Computed values

ZrS2 in R-3m, rhombohedral, free-standing 2D crystal, 1 monolayer | rVV10 | hole conductivity effective mass (directional harmonic mean): 0.271 mₑ
TaNaBr6 in C2/m, monoclinic | HSE06+D3 (remark: doubtful) | hole conductivity effective mass (directional harmonic mean): 2.055 mₑ
Al3GaBAs5 in R3m, rhombohedral | r2SCAN+D4 | hole conductivity effective mass (directional harmonic mean): 0.188 mₑ
HgZnLi2Fr2Se4 in C222, orthorhombic | HSE06 | hole conductivity effective mass (directional harmonic mean): 0.477 mₑ
MgZnGe2P4 in I-4 | HSE06 | hole conductivity effective mass (directional harmonic mean): 0.279 mₑ
AlCuSTe in Cc, monoclinic | r2SCAN | hole conductivity effective mass (directional harmonic mean): 0.434 mₑ | Voigt–Reuss–Hill shear modulus: 32.25 GPa | Hill-averaged Young's modulus: 83.80 GPa | Voigt-Reuss-Hill Poisson ratio ν_VRH: 0.299 | polycrystalline longitudinal elastic wave velocity v_l: 4.930 km s⁻¹ | speed of sound (shear waves, polycrystal): 2.640 km s⁻¹
Bi2Ca3Sr2O2 in P-4m2, tetragonal | SCAN | hole conductivity effective mass (directional harmonic mean): 0.203 mₑ | alloy formation enthalpy from the P4/mmm parent compounds Sr5Bi2O2 and Ca5Bi2O2: 11.86 meV/atom
WMoPbK2O8 in R3m, rhombohedral | vdW-DF | hole conductivity effective mass (directional harmonic mean): 1.299 mₑ
Ge4Sn2STe5 in Cm, monoclinic | PBEsol (remark: doubtful: the gap is so narrow that the bands may be inverted) | hole conductivity effective mass (directional harmonic mean): 0.378 mₑ
Sn3Pt2S10 in C2/m, sheet, 1 layer | r2SCAN+rVV10 | hole conductivity effective mass (directional harmonic mean): 0.575 mₑ
ZnCaAs in C2/m, monoclinic | r2SCAN | hole conductivity effective mass (directional harmonic mean): 0.752 mₑ
BiSr3Ba3Sb2Cl3 in Cm, monoclinic | HSE06 | hole conductivity effective mass (directional harmonic mean): 0.593 mₑ | alloy formation enthalpy from the R3m parent compounds BaSrSbCl and BaSrBiCl: -0.449 meV/atom
TlAl3Au4Ti4 in P-43m, cubic | HISS | hole conductivity effective mass (directional harmonic mean): 1.121 mₑ | Voigt–Reuss–Hill shear modulus: 59.18 GPa | Hill-averaged Young's modulus: 155.0 GPa | highest phonon frequency at q = 0 for the cell used in the calculation: 338.5 cm-1 | alloy formation enthalpy from the F-43m parent compounds TiAuAl and TiAuTl: 0.256 meV/atom | Voigt-Reuss-Hill Poisson ratio ν_VRH: 0.309
ReSeTe in P-1, triclinic | GLLB-SC | hole conductivity effective mass (directional harmonic mean): 0.574 mₑ
SnAl2MgAs4 in I-42m, tetragonal | PBEsol | hole conductivity effective mass (directional harmonic mean): 0.189 mₑ | Voigt–Reuss–Hill shear modulus: 28.73 GPa | Hill-averaged Young's modulus: 74.55 GPa | stiffness matrix element C11: 86.15 GPa | stiffness matrix element C12: 48.93 GPa | stiffness matrix element C13: 48.58 GPa
Al2Te2ClI in P1, triclinic | HSE06+D3 | hole conductivity effective mass (directional harmonic mean): 0.632 mₑ
2H-MoSSe in P63mc, hexagonal | r2SCAN+D3(BJ) | hole conductivity effective mass (directional harmonic mean): 0.799 mₑ
Zr2La2O5Te2 in I4/mmm, tetragonal | r2SCAN | hole conductivity effective mass (directional harmonic mean): 0.523 mₑ
K2IBr3 in C2/m | WC (remark: doubtful) | hole conductivity effective mass (directional harmonic mean): 2.779 mₑ
AuLaSrSTe2 in Cmcm, orthorhombic | PBEsol+D3(BJ) | hole conductivity effective mass (directional harmonic mean): 0.285 mₑ
Ga2Al2In2Te5Se in Cm, monoclinic | r2SCAN+D3(BJ) | hole conductivity effective mass (directional harmonic mean): 0.431 mₑ | alloy formation enthalpy from the Cm parent compounds In2Ga4Te5Se and In2Al4Te5Se: 0.534 meV/atom
CsK3V4N8 in P-4m2 | OFR2 (remark: doubtful) | hole conductivity effective mass (directional harmonic mean): 0.273 mₑ
BiSc2SbTe6 in Cm, monoclinic | r2SCAN+D3(BJ) | hole conductivity effective mass (directional harmonic mean): 0.341 mₑ
CoI3 in R-3, sheet, 1 layer | TM | hole conductivity effective mass (directional harmonic mean): 0.847 mₑ
SnZrSe4 in P21/m, monoclinic, free-standing 2D crystal, 2 monolayers | TASK | hole conductivity effective mass (directional harmonic mean): 0.333 mₑ
Ga2Si2O7 in C2/m, monoclinic | PBEsol | hole conductivity effective mass (directional harmonic mean): 1.540 mₑ | Voigt–Reuss–Hill shear modulus: 60.83 GPa | Hill-averaged Young's modulus: 164.4 GPa | Voigt-Reuss-Hill Poisson ratio ν_VRH: 0.351 | polycrystalline longitudinal elastic wave velocity v_l: 7.704 km s⁻¹
Ga5P2As2Sb in C2 | TM | hole conductivity effective mass (directional harmonic mean): 0.174 mₑ
PtNa2Te2 in Cmc21, orthorhombic | BEEF-vdW | hole conductivity effective mass (directional harmonic mean): 0.774 mₑ
Hg2CdS3 in Imm2, orthorhombic | r2SCAN | hole conductivity effective mass (directional harmonic mean): 0.124 mₑ
NiKCsCl5 in Imm2, orthorhombic | optPBE-vdW | hole conductivity effective mass (directional harmonic mean): 1.892 mₑ | largest local spin magnetic moment μ_spin: 0.669 μ_B
GaIn3Sc2N6 in C2/m, monoclinic | r2SCAN+SOC (remark: doubtful) | hole conductivity effective mass (directional harmonic mean): 0.477 mₑ
Ag3AuS2 in Ibam | r2SCAN (remark: doubtful: it relaxed to a cell whose proportions differ from the given one's by over 8%) | hole conductivity effective mass (directional harmonic mean): 0.621 mₑ